DFT results

Calculations on hexagonal TiO (P6̄2m, No. 189) with Meep, on r2SCAN yield a wire-grid PER at 193 nm of 10.3 dB and a wire-grid transmission for the passed polarisation at 193 nm of 55 %.
Calculations on trigonal As₂Te (P3̄m1, No. 164) with Meep, on r2SCAN+D4 yield a wire-grid PER at 193 nm of 9.8 dB and a wire-grid transmission for the passed polarisation at 193 nm of 25 %.
Calculations on tetragonal CuSc₂Si₂ (P4/mbm, No. 127) with Meep, on r2SCAN yield a wire-grid PER at 193 nm of 20.9 dB and a wire-grid transmission for the passed polarisation at 193 nm of 33 %.
With Meep, on r2SCAN with the gap of HSE06, we obtain for SrLaGaO4 (P212121) a wire-grid PER at 193 nm of 5.8 dB and a wire-grid transmission for the passed polarisation at 193 nm of 62 %.